Ta₄W₅ (space group P-3m1, No. 164) was studied in rSCAN, where its calculated band gap equals 0.00 eV.